Simulation summary

| Crystal | Space group | Case | Functional | Remark | Smallest-magnitude principal value of the ¹⁷O hyperfine tensor [MHz] | Intermediate-magnitude principal value of the ¹⁷O hyperfine tensor [MHz] | ¹⁷O A-tensor eigenvalue of largest magnitude [MHz] | A_iso^core(¹⁷O) [MHz] |
|---|---|---|---|---|---|---|---|---|
| monoclinic hafnium dioxide | - | In–Ti complex (InHf–TiHf), charge 0, spin 1/2, about C1 symmetry, nucleus: O with 1 Ti at 2.05 Å, 1 Hf at 2.21 Å and 1 In at 2.34 Å, with the most spin | DFT-HSE06 | a lower, rearranged state exists | 77.6 | 79.0 | -298 | 108 |
| monoclinic zirconium oxide | P2₁/c | Si–Ti complex (SiZr–TiZr), charge -1, spin 1/2, about C1 symmetry, nucleus: O with 1 Ti at 2.06 Å and 3 Zr at 2.18 to 2.31 Å, 2.06 Å from the atom with the most spin | DFT-HSE06 | - | -0.10 | 4.11 | 4.52 | -0.50 |
| ordered Hf₀.₅Zr₀.₅O₂ | Pc | Al–La complex (AlHf–LaHf), polar orthorhombic phase, Hf and Zr in alternate (001) planes, charge -1, spin 1/2, about C1 symmetry, nucleus: O with 1 Al at 2.00 Å, 1 Hf at 2.08 Å, 1 O at 2.20 Å and 1 Zr at 2.22 Å, 2.2 Å from the atom with the most spin | DFT-HSE06 | this charge is never the stable one | -11.3 | -12.5 | -185 | 49.3 |
| theta-aluminium oxide | - | F–Mg complex (FO–MgAl), charge +1, spin 1/2, on the O site with 3 Al at a mean 1.83 Å and the Al site with 6 O at a mean 1.93 Å, about C1 symmetry, nucleus: O with 3 Al at 1.76 to 1.89 Å, 2.95 Å from the atom with the most spin | DFT-HSE06 | HSE06, which gave the structure, may spread the hole too far | 0.51 | 0.58 | -19.4 | 5.31 |